Computed values

LiGe2N3 [Cc] / r2SCAN / magnetization M 0.00 μ_B/atom
platinum silver germanide Pt4AgGe [P-1] / r2SCAN / magnetization M 0.00 μ_B/atom
Ta2VO6(AsO4) [P2_1/c] / r²SCAN+rVV10 / magnetization M 0.00 μ_B/atom
Cs2Mg2(SO4)3 [P2_13] / r²SCAN+rVV10 / magnetization M 0.00 μ_B/atom